Calculated properties

At the HSE06 hybrid DFT level, substitutional Cd on the Si site (CdSi) in quartz (silicon(IV) oxide) (#154) (total spin moment of 0 μB in the 0 charge state and 1 μB in the -1 charge state) (remark: it has rearranged away from the named sites; a lower electronic state was found; such values missed their lab check) shows a reorganization energy in charge state 0, from the optimized geometry of charge state -1 of 2.71 eV and a reorganization energy in charge state -1, from the optimized geometry of charge state 0 of 4.77 eV.
At the DD-r2SCAN level, the Sb–vacancy pair (E center) (VGe–SbGe) in diamond-cubic germanium (total spin moment of 2 μB in the -1 charge state and 1 μB in the -2 charge state) (remark: the spin is unsure; depends on the cell's size; such values missed their lab check) shows a reorganization energy in charge state -1, from the optimized geometry of charge state -2 of 0.04 eV, an electron–phonon coupling strength (Huang–Rhys factor) in charge state -1, from the geometry of charge state -2 of 3.5, an energy of the effective phonon mode at charge -1, 1D configuration coordinate for the -1/-2 transition of 11 meV, a reorganization energy in charge state -2, from the optimized geometry of charge state -1 of 0.05 eV, an electron–phonon coupling strength (Huang–Rhys factor) in charge state -2, from the geometry of charge state -1 of 4.3 and an energy of the effective phonon mode at charge -2, 1D configuration coordinate for the -1/-2 transition of 13 meV.
At the r2SCAN meta-GGA level, the H–F complex (H_i–F_O) in monoclinic hafnium(IV) oxide (O sublattice position coordinated by 3 Hf atoms, mean separation 2.08 Å, total spin magnetization 1 μB (charge state +1), 0 μB (charge state 0), metastable state of the 0 defect) (remark: one charge is never the lowest (negative U); such values missed their lab check) shows a reorganization energy in charge state +1, from the optimized geometry of charge state 0 of 0.52 eV.
According to r2SCAN meta-GGA, substitutional Se on the O site (SeO) in sapphire (aluminum(III) oxide) (total spin moment of 1 μB in the +1 charge state and 0 μB in the 0 charge state) (remark: one charge is never the lowest (negative U); such values missed their lab check) has a reorganization energy in charge state +1, from the optimized geometry of charge state 0 of 1.06 eV, an electron–phonon coupling strength (Huang–Rhys factor) in charge state +1, from the geometry of charge state 0 of 15, an energy of the effective phonon mode at charge +1, 1D configuration coordinate for the +1/0 transition of 58 meV, a reorganization energy in charge state 0, from the optimized geometry of charge state +1 of 1.16 eV, an electron–phonon coupling strength (Huang–Rhys factor) in charge state 0, from the geometry of charge state +1 of 16 and an energy of the effective phonon mode at charge 0, 1D configuration coordinate for the +1/0 transition of 63 meV.
According to HISS, the C–Au complex (CSi–AuSi) in diamond cubic elemental silicon (total spin moment of 0 μB in the +1 charge state and 1 μB in the 0 charge state) (remark: such values missed their lab check) has a reorganization energy in charge state +1, from the optimized geometry of charge state 0 of 0.12 eV, an electron–phonon coupling strength (Huang–Rhys factor) in charge state +1, from the geometry of charge state 0 of 5.8, an energy of the effective phonon mode at charge +1, 1D configuration coordinate for the +1/0 transition of 21 meV, a reorganization energy in charge state 0, from the optimized geometry of charge state +1 of 0.13 eV, an electron–phonon coupling strength (Huang–Rhys factor) in charge state 0, from the geometry of charge state +1 of 6.0 and an energy of the effective phonon mode at charge 0, 1D configuration coordinate for the +1/0 transition of 21 meV.
According to HSE06 hybrid DFT, the vacancy–Sc complex (VGa–ScGa) in α-gallium mononitride (total spin moment of 2 μB in the -1 charge state and 1 μB in the -2 charge state) (remark: such values missed their lab check) has a reorganization energy in charge state -1, from the optimized geometry of charge state -2 of 0.57 eV, an electron–phonon coupling strength (Huang–Rhys factor) in charge state -1, from the geometry of charge state -2 of 14, an energy of the effective phonon mode at charge -1, 1D configuration coordinate for the -1/-2 transition of 35 meV, a reorganization energy in charge state -2, from the optimized geometry of charge state -1 of 0.59 eV, an electron–phonon coupling strength (Huang–Rhys factor) in charge state -2, from the geometry of charge state -1 of 13 and an energy of the effective phonon mode at charge -2, 1D configuration coordinate for the -1/-2 transition of 38 meV.
At the HSE06 hybrid DFT level, substitutional Fe on the Si site (FeSi) in beta-trisilicon tetranitride (total spin moment of 5 μB in the -1 charge state and 4 μB in the -2 charge state) (remark: such values missed their lab check) shows a reorganization energy in charge state -1, from the optimized geometry of charge state -2 of 0.61 eV, an electron–phonon coupling strength (Huang–Rhys factor) in charge state -1, from the geometry of charge state -2 of 6.7, an energy of the effective phonon mode at charge -1, 1D configuration coordinate for the -1/-2 transition of 80 meV, a reorganization energy in charge state -2, from the optimized geometry of charge state -1 of 0.59 eV, an electron–phonon coupling strength (Huang–Rhys factor) in charge state -2, from the geometry of charge state -1 of 6.7 and an energy of the effective phonon mode at charge -2, 1D configuration coordinate for the -1/-2 transition of 77 meV.
At the DD-r2SCAN level, substitutional Hg on the Si site (HgSi) in 4H-carborundum (h configuration on the Si sublattice, M(q = 0) = 2 μ_B, M(q = -1) = 1 μ_B) (remark: such values missed their lab check) shows a reorganization energy in charge state 0, from the optimized geometry of charge state -1 of 0.28 eV, an electron–phonon coupling strength (Huang–Rhys factor) in charge state 0, from the geometry of charge state -1 of 6.9, an energy of the effective phonon mode at charge 0, 1D configuration coordinate for the 0/-1 transition of 31 meV, a reorganization energy in charge state -1, from the optimized geometry of charge state 0 of 0.31 eV, an electron–phonon coupling strength (Huang–Rhys factor) in charge state -1, from the geometry of charge state 0 of 7.0 and an energy of the effective phonon mode at charge -1, 1D configuration coordinate for the 0/-1 transition of 36 meV.